DFT results

La2AgN (#63) by r2SCAN (remark: metallic, and in good metals electrons carry most of the heat) → bulk over shear modulus 2.34, longitudinal sound speed 3.95 km/s, transverse sound speed 2.06 km/s, mean sound speed 2.31 km/s, Debye temperature 242 K, minimum lattice thermal conductivity 0.56 W/(m K)